DFT results

[r²SCAN with HSE06 band edges] CaF2 (space group Fm-3m), Si on F's site (remark: an unsure finite-size correction; the host's gap may be too narrow): (3+/5+) defect level above the top of the valence band = 4.22 eV, (3+/5+) defect level below the bottom of the conduction band = 5.22 eV, (2+/3+) defect level above the top of the valence band = 5.13 eV, (2+/3+) defect level below the bottom of the conduction band = 4.31 eV
[HISS] InGaZnO₄ (space group P2/m, monoclinic), (Sn_Ga + V_O) complex, with its cations ordered, on the O site with 2 Ga + 2 Zn neighbours at a mean 1.99 Å, net spin 0 μB at charge +3 and 1 μB at charge +2, in a metastable form at charge +3 (remark: one charge is never the lowest (negative U); the pair isn't bound at some charges; this method missed its lab check): (2+/3+) defect level above the top of the valence band = 1.59 eV, (2+/3+) defect level below the bottom of the conduction band = 2.46 eV
[DD-RSH-CAM] ferroelectric orthorhombic ZrO₂, point defect Fᵢ (remark: a lower state may be missing; the guest may have taken a host atom's site; this method missed its lab check): (-/+) defect level above the top of the valence band = 2.58 eV, (-/+) defect level below the bottom of the conduction band = 3.89 eV
[r²SCAN with HSE06 band edges] rutile GeO₂, point defect Mo_Ge (remark: less sure for a partly filled d or f shell; the host's gap may be too narrow): (+/2+) defect level above the top of the valence band = 1.02 eV, (+/2+) defect level below the bottom of the conduction band = 2.73 eV, (0/+) defect level above the top of the valence band = 2.76 eV, (0/+) defect level below the bottom of the conduction band = 1.00 eV